Computed values

| crystal | system | theory | remark | ΔE$_{ads}$ relative to the clean surface (positive = weaker adsorption) [eV] |
|---|---|---|---|---|
| N2 adsorbed on Mo(110) precovered with 1.7 C6H6 per nm² | 1.75 nm² cell | RPBE//rev-vdW-DF2 | the same calculation in rev-vdW-DF2 missed its lab check on clean surfaces; the clean surface's cell may differ in width | 0.01 |
| SiH$_{3}$SiH$_{2}$SiH$_{2}$ on NiSi(111) (Ni/Si termination) precovered by 1,4-diisopropyl-1,4-diazabutadiene at 0.6 per nm² | 1.54 nm² cell, iPr-dad: 1,4-diisopropyl-1,4-diazabutadiene | r2SCAN+rVV10//rev-vdW-DF2 | the same calculation in rev-vdW-DF2 missed its lab check on clean surfaces; the clean surface's cell may differ in width | -0.09 |